Calculated properties

Crystal & Case & Theory & Remark & Total electron impact ionisation cross-section at 70 eV [Å²] & Total electron impact ionisation cross-section at 100 eV [Å²] & Total electron impact ionisation cross-section at 200 eV [Å²] & Total electron impact ionisation cross-section at 500 eV [Å²] & Total electron impact ionisation cross-section at 1000 eV [Å²] \\
\hline
gaseous RuBr2(CO) & name: dibromo(carbonyl)ruthenium & binary-encounter-Bethe (BEB) theory on G0W0 levels//ωB97X-D3(BJ) & not checked against measurements & 17.0 & 16.3 & 12.8 & 7.53 & 4.56 \\